Computed values

Compound  Symmetry  Case  Method  Remark  Result
SnIn$_2$AgAu$_2$  R3m  ε$_{biax}$ = -3.6% in the (0001) plane, all other strains zero  PBEsol  -  DOS within ~0.2 eV of E$_F$ 0.310 states/eV per atom; average in-plane stress (tensile positive) -7.718 GPa
PuSbTe  P4/nmm  -  HSE03  -  computed electronic band gap 0.00 eV
LiTaO3  Pm-3m  -  HSE06  doubtful  m$_e$* 0.41 m_e
Al$_4$CuCo$_2$Ru  I4/mmm  +1.5% (001) biaxial strain  r2SCAN  -  lattice constant a 4.004 angstrom; c lattice constant 12.27 angstrom; crystal density 6.590 g/cc; mean NN distance 2.465 angstrom; shortest Co–neighbor distance in the first coordination shell 2.425 angstrom; longest Co bond length in the first coordination shell 2.500 angstrom